Simulation summary

crystal, system, functional, remark, "ΔE_B(O 1s, initial state) with respect to the pristine-film O average [eV]", initial-state O 1s core-level shift (CLS) from the same atom's binding energy in the pristine structure [eV]
low-density non-crystalline InGaZnO₄ (mass density 5.24 g/cm³), "O atom (bonded to 2 Ga and 1 Zn; 2.69 Å from the defect) at interstitial H (charge +1; as a hydroxyl; nearest metals Ga at 2.4 Å, Ga at 2.5 Å, Ga at 2.5 Å, Ga at 2.6 Å and Zn at 2.8 Å)", r2SCAN meta-GGA, "not checked against measurements; a learned potential made the glass; without the cell's charged background, about 0.2 eV higher per unit of positive charge; with the core hole its sign may differ", 0.31, 0.29